Calculated properties

r2SCAN run on Na6GaP3 (P-1) finished: bulk/shear modulus ratio = 1.43, longitudinal speed of sound = 4.98 km s⁻¹, shear sound velocity = 3.00 km s⁻¹, mean sound speed = 3.31 km s⁻¹, T_Debye = 349 K, κph,min = 0.76 W/(m K)
r2SCAN run on V3Ni2Ir3 (Immm) finished: average Bader charge of V = 1.23 e, average Bader charge of Ni = -0.20 e, average Bader charge of Ir = -1.10 e
r2SCAN run on Ta2IrAu (P4/mmm) finished: volume = 17 Å3/atom
r2SCAN run on Au8SnSb6 (P-1) finished: mean Bader atomic volume of gold = 24.0 Å^3, mean Bader atomic volume of tin = 19.7 Å^3, mean Bader atomic volume of antimony = 25.6 Å^3
r²SCAN+U run on TiTa2O6 (C2/m) finished: bulk/shear modulus ratio = 2.39, longitudinal speed of sound = 6.76 km s⁻¹, shear sound velocity = 3.50 km s⁻¹, mean sound speed = 3.92 km s⁻¹, T_Debye = 516 K, κph,min = 1.5 W/(m K)
r2SCAN run on Y6Ag5Al (Cmmm) finished: volume-normalized absorption cross section of a small nanosphere in water (400–700 nm) = 27 μm²/μm³, volume-normalized absorption cross section of a small nanosphere in water (700–1350 nm) = 8.4 μm²/μm³
r²SCAN+U run on SrNi(SeO4)2 (R-3) finished: spin splitting between the valence band edges = 0.21 eV, absolute difference between majority- and minority-spin CBM energies = 0.07 eV
r2SCAN run on RhPdPtCu (P4mm) finished: density of electronic states at εF = 0.60 per eV per atom